First-principles data

According to harmonic transition-state theory on optB88-vdW//rev-vdW-DF2, the surface reaction Hf(NH)Cl(ads) + H(ads) → Hf(NH)(ads) + HCl(ads) on Hf/N-terminated HfN(100) (remark: the same calculation in rev-vdW-DF2 missed its lab check on barriers; freeing the products takes more than this barrier; the path's real top is probably higher; only an estimate, as no saddle converged; a reactant or product has no intact minimum) has a log10 of the forward rate coefficient in s⁻¹ per surface site at 200 °C, for unit coverages of the reactants of -19.0, a log10 of the forward rate coefficient in s⁻¹ per surface site at 300 °C, for unit coverages of the reactants of -13.2 and a log10 of the forward rate coefficient in s⁻¹ per surface site at 400 °C, for unit coverages of the reactants of -9.1.